DFT results

C24H8 (space group Cmc2_1) was studied in r²SCAN+rVV10, where its calculated direct gap E_g^dir equals 1.14 eV.

NaErCl4 (space group P2/c) was studied in r²SCAN+rVV10, where its valence-band separation E_v1 − E_v2 equals 0.06 eV.

Within r2SCAN, PrGa2Al2 (space group I4/mmm) is found to have a bare intraband plasma frequency ħω_p of 5.52 eV, a minimum unscreened plasma energy over polarizations of 5.01 eV, a lowest-energy plasmon of 13.98 eV, a localised surface plasmon Q factor (−ε_1/ε_2) for 633 nm light of 0.14, a solar absorptivity of the opaque material of 36 % and a visible light transmittance of a 10 nm film of 17 %.

Within r²SCAN+rVV10, MgMnIn4Se8 (space group R3m) is found to have a C11 of 102 GPa, a C12 of 49.4 GPa, a C13 of 39.5 GPa, a C33 of 98.5 GPa, a C44 of 17.3 GPa and a C14 of 11.0 GPa.

Within r2SCAN, SrNi2Pt (space group R-3m) is found to have a C11 of 242 GPa, a C12 of 103 GPa, a C13 of 21.7 GPa, a C33 of 128 GPa, a C44 of 12.0 GPa and a C14 of 6.0 GPa.

Within r²SCAN+rVV10, C8H18Cu2I2N2 (space group P21/c) is found to have a calculated electronic band gap of 2.9 eV.

Within r²SCAN shifted to the HSE06 gap, Ga3AlN4 (space group Cm) is found to have a b-axis refractive index at 589 nm of 2.20, a c-axis refractive index at 589 nm of 2.21 and a refractive index along a* (λ = 589 nm) of 2.24.

Within r2SCAN, LiNiU2S5 (space group Cmc2_1) is found to have a total DOS at the Fermi energy calculated with SOC of 0.45 per eV per atom.